Simulation summary

compound & system & method & remark & BE(Pd 3d5/2) relative to the Fermi edge with single-line experimental calibration [eV] & Pd 3d5/2 core-level shift with respect to the substrate line [eV] \\
\hline
adsorbate-free Pd(111) & surface Pd atom (bonded to H and 9 Pd; level with the adsorbate-free surface's top heavy atom; one of 3 alike) beside the adsorbed product of the step N2H4 → NHNH2* + H* (N2H4 dissociates at a bond to H), surface coverage 0.95 nm⁻² & RPBE ΔSCF on r2SCAN+rVV10 geometries & the product may have lower forms & 335.02 & -0.07 \\